{"formula": "Ce2Re3Si5", "sg": "P4/mnc", "xc": "r2SCAN meta-GGA", "maximum local magnetic moment [μ_B]": 0.47, "magnetisation μ0M [T]": 0.00, "abs(P(EF)) [%]": 0.0, "min(E_non-FM) − EFM [meV per magnetic atom]": -6}